1. oxygen interstitial close to the amorphous HfO2/amorphous SiO2 interface, in a-SiO2, 5.0 Å from interface 1, nearest neighbours 1 O + 1 Si (q = 0) and 2 Si (q = -2): HSE06 hybrid DFT (remark: one site in one model; a metastable level; this method missed its lab check; includes rebonding) vertical trap level E_T − E_V(a-HfO2) for charge -2 → -1 1.53 eV, reorganization energy in the final charge state, q = -2 → -1 1.97 eV, ΔQ between the relaxed geometries of charge states -1 and -2 7.8 amu^½ Å
2. TiC in Fm-3m, Sb on C's site, rich limits set by the pure elements or spontaneous vacancies, ignoring other compounds: RPBE on r2SCAN geometries (remark: not checked against measurements) Sb impurity formation energy in the Ti-rich limit, referenced to bulk Sb 5.82 eV, Sb impurity formation energy in the C-rich limit, referenced to bulk Sb 6.32 eV
3. amorphous In-Zn-O with In:Zn = 1:5, O atom (bonded to 1 In and 3 Zn; 2.93 Å from the defect) at an O vacancy holding two H (charge 0; as two H on metals; the missing O was bonded to 2 In and 2 Zn; nearest metals Zn at 2.1 Å, Zn at 2.1 Å, In at 2.2 Å, In at 2.8 Å and Zn at 3.2 Å): r2SCAN meta-GGA (remark: not checked against measurements; a learned potential made the glass; with the core hole its sign may differ) O 1s XPS binding energy shift (initial-state approximation) referenced to the mean of all O sites in the defect-free film 0.60 eV, O 1s BE shift (initial state only, same atom, defective minus pristine) 0.03 eV
4. Pca2₁ Hf0.25Zr0.75O2 with 3.12% Ca on cation sites, compensated by vacancies on 1.56% of O sites, fully relaxed, one Zr24Hf7CaO63 SQS, lowest unconstrained polarization switching pathway found for 32 f.u.: HSE06 on r2SCAN+rVV10 geometries calculated energy gap (at the transition state) 5.49 eV